Simulation summary

compound	symmetry	case	method	remark	ionization energy [eV]
BN	P6̄m2	two-dimensional (2D) nanosheet, number of layers: 4	DFT-HSE06	doubtful	6.59